First-principles data

MoSi₂C₃ (P6₃mc), P_{C} (next to 3 Mo and 1 Si), 1 in every 24 substituted; MACE-MPA-0 (machine-learned potential); energy of substitution 0.02 eV
BaIrO3 (C2/c), Ca substituting for Ba (10-fold site), 1 in 6; PBEsol; energy of substitution 0.24 eV
BaUO₄ (Pbcm), Pb_{Ba}, 1 in every 4 substituted; r²SCAN; energy of substitution 4.63 eV
CuGaO2 (Pna21), S substituting for O (site 2 of 2), 1 in 16; PBEsol; energy of substitution 1.60 eV